Calculated properties

dried amorphous SiO₂ surface with strained, exposed Si and a free OH density of 1.4 nm⁻², surface Si atom (bonded to 4 O, and to O of the adsorbate; 1.5 Å below the adsorbate-free surface's top heavy atom) beside intact adsorbed acetylacetone (enol), at a coverage of 0.69/nm² by r2SCAN on r2SCAN+rVV10 geometries (remark: one small patch, and a learned potential made the glass; the surface is metastable, as it has a lower form; at best metastable, as a reacted form is lower) => Bader charge of Si (ground state) 3.24 e, Bader charge of Si (with the core hole, counting its charge) 3.37 e
InGaZnO4 (space group P2/m), vacancy of Ga next to a vacancy of O, Ga and Zn ordered in rows, charge 0, spin 1/2, on the O site with 2 Ga and 2 Zn at a mean 1.99 Å, about C1 symmetry, nucleus: Ga with 5 O at 1.87 to 2.17 Å, 1.88 Å from the atom with the most spin by DD-PBE0 on HSE06 geometries => net spin on the atom (in its Voronoi cell) -0.010 electrons